DFT results

Q: What does DFT-r2SCAN give for InGa2B2P5 (R3m)?
A: The lowest zone-center optical phonon frequency (negative if imaginary) is 53.30 cm⁻¹.

Task: estimate the AM05 result for In4As3Bi (Amm2, no. 38).
Answer: formation enthalpy -0.1 eV/atom